First-principles data

## Ni, substitutional Mg impurity (MgNi)
RPBE results
local moment on the solute: -0.1 μB
change in the total moment from the defect: -1.9 μB

## hcp Co, substitutional Au impurity (AuCo)
DFT-PBEsol results
local moment on the solute: 0.2 μB
change in the total moment from the defect: -1.6 μB

## Cu, complex formed by a substitutional vanadium impurity and a Cu vacancy, in the lowest form on its migration path
DFT-PBEsol results
local moment on the solute: 1.5 μB
change in the total moment from the defect: 2.2 μB

## alpha-Ti in P63/mmc, vanadium (V, which isn't a vacancy) on Ti's site
DFT-r2SCAN results
local moment on the solute: 1.8 μB
change in the total moment from the defect: 1.4 μB

## Au, substitutional Ru impurity (RuAu)
DFT-r2SCAN results
local moment on the solute: 1.8 μB
change in the total moment from the defect: 1.8 μB

## bcc Fe in Im-3m, In on Fe's site
RPBE results
local moment on the solute: -0.1 μB
change in the total moment from the defect: -1.5 μB